HfZrSn2Se8, sheet, +1.2% uniaxial strain along a shortest lattice vector by DFT-PBEsol → work function 5.9 eV
S1 Se1 Ti1, free-standing 2D crystal by DFT-PBEsol → work function 5.5 eV